orthorhombic barium titanium oxide Ba4Ti3O10 (No. 42), H_{O} center (site 2 of 4), 1 in 20 by r2SCAN+rVV10 (remark: doubtful: it includes the strain energy of another functional's geometry) -> energy of substitution 4.54 eV
triclinic lead tin mercury telluride Pb2Sn3HgTe6 (No. 2) by MS-PBEl -> electronic density of states near the Fermi level (within about 0.4 eV) 0.326 states/eV per atom
rhombohedral In5Al3As4Sb4 (No. 160), O_{i}⁰ center, 48-atom cell by r2SCAN -> displacement d_max of the most displaced host atom 0.570 Å
Y3Au2Ge4 (C2/m), (110) surface, 8.0 Å film by r2SCAN -> work function φ 3.58 eV
Mo4BSi (P4/mcc) by HSE06 -> calculated bandgap 0.00 eV
GaAl2P3 (P63mc), neutral Ga vacancy, 36-atom cell by r2SCAN+D3(BJ) (remark: doubtful: the moment doesn't fit the electron count, so bands are partly filled on this k-mesh) -> net magnetic moment of the simulation cell (spin only) 1.155 μ_B, maximum spin magnetic moment on a single atom 0.261 μ_B
Cs2Ga2As2O, (110) thin film, about 8 Å thick (on the ordered crystal's own axes), with Rb for the outermost Cs by r2SCAN -> electron affinity χ 1.77 eV
monoclinic calcium aluminum oxide CaAl2O4 (No. 11) by r2SCAN+D3(BJ) -> calculated widest band gap in the vicinity of the Fermi level 5.716 eV, calculated energy of the lowest unoccupied state relative to the highest occupied state 5.716 eV